{"formula": "AgO", "sg": "P42/mmc", "xc": "DFT-r2SCAN", "ħω_p (intraband, unscreened) [eV]": 3.34, "lowest principal unscreened plasma frequency [eV]": 2.92, "energy of the lowest plasmon mode [eV]": 1.63, "spectral width of the transmission window above the plasmon [eV]": 0.38, "α_s (opaque sample) [%]": 53, "visible transmittance T_vis at a film thickness of 10 nm [%]": 69}
{"formula": "La2NiAu", "sg": "Pmn21", "xc": "DFT-r2SCAN", "hyperbolic window width [eV]": 0.00, "average interband ε₂ between 800 and 2500 nm": 39}